NbTi2Hf2N5 (space group R-3m), -1.2% biaxial strain in the (0001) plane; PET-MAD-S 1.6 (machine-learned potential); energy relative to the unstrained cell 3.324 meV/atom; mean in-plane stress, positive in tension -4.196 GPa
CrFe4Rh (space group F-43m), +2.25% biaxial strain in the (001) plane, other dimensions held; SevenNet-0 (machine-learned potential); energy relative to the unstrained cell 11.58 meV/atom; mean in-plane stress, positive in tension 6.851 GPa
wurtzite indium nitride (space group P63mc), +3.38% shear strain between [1-100] and [11-20]; optPBE-vdW; energy relative to the unstrained cell 2.927 meV/atom; shear stress 1.734 GPa
scandium niobate (space group Cmmm), +1.6% uniaxial strain along [100], other dimensions held; SevenNet-l3i5 (machine-learned potential); energy relative to the unstrained cell 4.431 meV/atom; uniaxial stress, positive in tension 7.030 GPa
In6P4AsSb (space group P3m1), -2% biaxial strain in the (0001) plane; GFN1-xTB (tight binding); energy relative to the unstrained cell 7.003 meV/atom; mean in-plane stress, positive in tension -2.038 GPa
FeCo6Pt7 (space group C2/m), +3% biaxial strain in the (001) plane; EAM (force field); energy relative to the unstrained cell 18.32 meV/atom; mean in-plane stress, positive in tension 7.329 GPa
B8P6SbAs (space group Amm2), -1.2% uniaxial strain along [001]; PET-OMAD-S (machine-learned potential); energy relative to the unstrained cell 1.285 meV/atom; uniaxial stress, positive in tension -2.732 GPa
Ga2STe2 (space group C2/m), +2.4% shear strain between [001] and [010]; MACE-MPA-0+D3(BJ) (machine-learned potential); energy relative to the unstrained cell 0.474 meV/atom; shear stress 0.210 GPa
cubic antiperovskite Ca3GeO (space group Pm-3m), +1% biaxial strain in the (001) plane; r2SCAN meta-GGA; energy relative to the unstrained cell 1.802 meV/atom; mean in-plane stress, positive in tension 1.509 GPa
AlCuTi4 (space group P4/mmm), +0.75% biaxial strain in the (110) plane; EAM (force field); energy relative to the unstrained cell 0.631 meV/atom; mean in-plane stress, positive in tension 0.810 GPa
Sn4PdRhBa2 (space group Amm2), -3% biaxial strain in the (100) plane; DFT (PBEsol); energy relative to the unstrained cell 11.68 meV/atom; mean in-plane stress, positive in tension -2.407 GPa
Ta2GaC MAX phase (space group P63/mmc), +2.25% uniaxial strain along [1-100], other dimensions held; MACE-MPA-0 (machine-learned potential); energy relative to the unstrained cell 7.464 meV/atom; uniaxial stress, positive in tension 7.236 GPa
D019 Co3Mo, -1% uniaxial strain along [1-100]; EAM (force field); energy relative to the unstrained cell -45.28 meV/atom; uniaxial stress, positive in tension 7.074 GPa
lithium arsenate (space group P-43n), +1.5% biaxial strain in the (001) plane; PET-OMAD-S (machine-learned potential); energy relative to the unstrained cell 1.896 meV/atom; mean in-plane stress, positive in tension 1.911 GPa
NiPt3Co2Fe6 (space group Amm2), +0.75% biaxial strain in the (100) plane; DFT (PBEsol) (remark: doubtful); energy relative to the unstrained cell 0.658 meV/atom
Sn2AuPt9 (space group P4/mmm), +1% biaxial strain in the (001) plane; r2SCAN meta-GGA (remark: doubtful); energy relative to the unstrained cell 1.616 meV/atom